Crystal	Case	Method	Remark	Result
SiO$_2$(101) (α-cristobalite, single SiOH: 4.9 nm⁻²)	C atom (in C6H21HfN3O4Ta; bonded to 3 H and N; one of 6 alike) of the adsorbed product of the step Ta-O-H* + Hf(NMe2)4 → Ta-O-Hf(NMe2)3* + HNMe2 (earlier: TaCl5 binds at O-H and loses Cl as HCl, then H2O replaces the grafted group's Cl with OH, releasing HCl (four times)), coverage 0.61 per nm²	PBEsol ΔSCF on r²SCAN+rVV10 geometries	not checked against measurements; the product may have lower forms	core-level C 1s binding-energy shift (relative to C bonded to 3 H and N in gaseous Hf(NMe2)4) -0.44 eV
0.25 ML O(hcp)/Ru(0001)-(2×2)	C atom (bonded to 2 H, O and C) of intact adsorbed EtOH, coverage 0.99 per nm²	PBEsol ΔSCF on r²SCAN+rVV10 geometries	not checked against measurements	core-level C 1s binding-energy shift (relative to C bonded to 2 H, O and C in gaseous EtOH, after adding the adsorbate-free surface's work function) -0.74 eV